First-principles data

TaFeMg2O6 [R3]
functional: r²SCAN+U
bulk modulus B_0: 179 GPa